Q: What does r2SCAN+rVV10 give for interstitial O in Mg4CdTe5 [P3m1]?
A: The binding energy Eb of one inserted O atom is 1.43 eV, the lattice volume expansion due to a single oxygen interstitial is -0.6 Å³ and the total magnetic moment of the cell with one extra O atom relative to the pristine cell is 0.00 μ_B.

Task: estimate the r²SCAN result for interstitial O in Ni2GeSi [P21/m] (remark: sensitive to the k-mesh, with the framework broken).
Answer: binding energy Eb of one inserted O atom 0.26 eV

Task: estimate the r²SCAN result for O in an interstitial position (O_{i}) in C2Hf3N [P-3m1].
Answer: binding energy Eb of one inserted O atom 0.52 eV, lattice volume expansion due to a single oxygen interstitial 11.7 Å³ and total magnetic moment of the cell with one extra O atom relative to the pristine cell 0.00 μ_B

Task: estimate the r²SCAN result for O in an interstitial position (O_{i}) in AsCuHf2 [P21/m].
Answer: binding energy Eb of one inserted O atom 4.08 eV, lattice volume expansion due to a single oxygen interstitial 6.2 Å³ and total magnetic moment of the cell with one extra O atom relative to the pristine cell 0.00 μ_B

Q: What does r²SCAN give for O in an interstitial position (O_{i}) in ε-Cu3Sn [Pmmn]?
A: The binding energy Eb of one inserted O atom is 0.88 eV, the lattice volume expansion due to a single oxygen interstitial is 14.0 Å³ and the total magnetic moment of the cell with one extra O atom relative to the pristine cell is 0.00 μ_B.

Q: What does r²SCAN give for O in an interstitial position (O_{i}) in Al19Co6 [C2/m]?
A: The binding energy Eb of one inserted O atom is 3.33 eV, the lattice volume expansion due to a single oxygen interstitial is 4.3 Å³ and the total magnetic moment of the cell with one extra O atom relative to the pristine cell is 0.00 μ_B.

Task: estimate the r2SCAN+rVV10 result for O in an interstitial position (O_{i}) in In3Te2 [R-3m].
Answer: binding energy Eb of one inserted O atom 2.05 eV, lattice volume expansion due to a single oxygen interstitial 7.2 Å³ and total magnetic moment of the cell with one extra O atom relative to the pristine cell 0.00 μ_B

Q: What does r²SCAN give for O in an interstitial position (O_{i}) in ordered TiGe0.75Si0.25 [P21/m]?
A: The binding energy Eb of one inserted O atom is 1.85 eV, the lattice volume expansion due to a single oxygen interstitial is 9.7 Å³ and the total magnetic moment of the cell with one extra O atom relative to the pristine cell is 0.00 μ_B.

Task: estimate the r²SCAN result for the O self-interstitial (O_{i}) in BaCo2NdO5 [Pmmm] (remark: 4f moments left out).
Answer: binding energy Eb of one inserted O atom 2.25 eV, lattice volume expansion due to a single oxygen interstitial 5.1 Å³, total magnetic moment of the cell with one extra O atom relative to the pristine cell -1.53 μ_B and absolute value of the volume change upon addition of a single oxygen atom 5.08 Å³

Task: estimate the r²SCAN result for O in an interstitial position (O_{i}) in Ge2Ni4Sc [P42/mnm].
Answer: binding energy Eb of one inserted O atom 1.94 eV, lattice volume expansion due to a single oxygen interstitial 8.0 Å³ and total magnetic moment of the cell with one extra O atom relative to the pristine cell 0.00 μ_B

Q: What does r²SCAN give for O in an interstitial position (O_{i}) in HfN4Ti4 [I4/m] (remark: with one N atom pushed out of its site, with the framework broken)?
A: The binding energy Eb of one inserted O atom is 4.88 eV.

Q: What does r²SCAN give for O in an interstitial position (O_{i}) in As4Sc5Te [Immm]?
A: The binding energy Eb of one inserted O atom is 2.26 eV, the lattice volume expansion due to a single oxygen interstitial is 12.9 Å³ and the total magnetic moment of the cell with one extra O atom relative to the pristine cell is 0.00 μ_B.

Task: estimate the r²SCAN result for the O self-interstitial (O_{i}) in FeGd3O6 [Cmc21].
Answer: binding energy Eb of one inserted O atom -0.62 eV, lattice volume expansion due to a single oxygen interstitial 3.4 Å³ and total magnetic moment of the cell with one extra O atom relative to the pristine cell 2 μ_B

Task: estimate the r²SCAN result for O in an interstitial position (O_{i}) in CoSi4 [I4/mmm] (remark: with a doubt in its output).
Answer: binding energy Eb of one inserted O atom 2.48 eV

Q: What does r²SCAN give for interstitial O in BaCu10P4 [C2/m]?
A: The binding energy Eb of one inserted O atom is 2.10 eV, the lattice volume expansion due to a single oxygen interstitial is 13.2 Å³ and the total magnetic moment of the cell with one extra O atom relative to the pristine cell is 0.00 μ_B.

Q: What does r²SCAN give for O in an interstitial position (O_{i}) in N8Zr7 [P-1]?
A: The binding energy Eb of one inserted O atom is 0.87 eV, the lattice volume expansion due to a single oxygen interstitial is 10.0 Å³ and the total magnetic moment of the cell with one extra O atom relative to the pristine cell is 0.00 μ_B.

Q: What does r²SCAN give for the O self-interstitial (O_{i}) in OZr2 [P312]?
A: The binding energy Eb of one inserted O atom is 5.25 eV, the lattice volume expansion due to a single oxygen interstitial is -0.2 Å³ and the total magnetic moment of the cell with one extra O atom relative to the pristine cell is 0.00 μ_B.

Task: estimate the r²SCAN result for O in an interstitial position (O_{i}) in InNZr2 [P63/mmc].
Answer: binding energy Eb of one inserted O atom 3.31 eV, lattice volume expansion due to a single oxygen interstitial 9.9 Å³ and total magnetic moment of the cell with one extra O atom relative to the pristine cell 0.00 μ_B

Q: What does PBEsol give for O in an interstitial position (O_{i}) in CoNiSi4 [P4/mmm]?
A: The binding energy Eb of one inserted O atom is 0.85 eV, the lattice volume expansion due to a single oxygen interstitial is 11.9 Å³ and the total magnetic moment of the cell with one extra O atom relative to the pristine cell is 0.00 μ_B.

Q: What does r²SCAN give for interstitial O in ScTi2N [Cmmm]?
A: The binding energy Eb of one inserted O atom is 5.61 eV, the lattice volume expansion due to a single oxygen interstitial is 1.9 Å³ and the total magnetic moment of the cell with one extra O atom relative to the pristine cell is 0.00 μ_B.

Q: What does r²SCAN give for O in an interstitial position (O_{i}) in Sb5Sc6Te [C2/m]?
A: The binding energy Eb of one inserted O atom is 2.58 eV, the lattice volume expansion due to a single oxygen interstitial is 11.7 Å³ and the total magnetic moment of the cell with one extra O atom relative to the pristine cell is 0.00 μ_B.

Task: estimate the r²SCAN result for interstitial O in Sc2CuGa8 [P4/mmm].
Answer: binding energy Eb of one inserted O atom 2.14 eV, lattice volume expansion due to a single oxygen interstitial 11.8 Å³ and total magnetic moment of the cell with one extra O atom relative to the pristine cell 0.00 μ_B

Task: estimate the r²SCAN result for O in an interstitial position (O_{i}) in C4TaV5 [C2/m].
Answer: binding energy Eb of one inserted O atom 3.58 eV, lattice volume expansion due to a single oxygen interstitial 1.5 Å³ and total magnetic moment of the cell with one extra O atom relative to the pristine cell 0.05 μ_B

Task: estimate the r²SCAN result for O in an interstitial position (O_{i}) in BIr [P-6m2] (remark: with the framework broken).
Answer: binding energy Eb of one inserted O atom -0.23 eV